1. 1T-HfS2 in P-3m1: rev-vdW-DF2 lowest zone-center optical phonon frequency (negative if imaginary) 149.2 1/cm
2. LaYO3 (lanthanum yttrium oxide) in P-3m1, +1% (10-10) biaxial strain: r2SCAN meta-GGA lowest zone-center optical phonon frequency (negative if imaginary) 68.31 1/cm
3. vacancy-ordered double perovskite Cs2PtCl6 in Fm-3m: DFT (PBEsol) lowest zone-center optical phonon frequency (negative if imaginary) 48.91 1/cm, mean clamped-ion dielectric constant 3.238, n_avg (long-wavelength limit, mean over directions) 1.799, double refraction (ne − no) 0.000; vs observed: refractive index = 1.757 (cubic I1_1, at 589 nm)
4. hcp tin: PET-OMat-S (machine-learned potential) lowest zone-center optical phonon frequency (negative if imaginary) 15.78 1/cm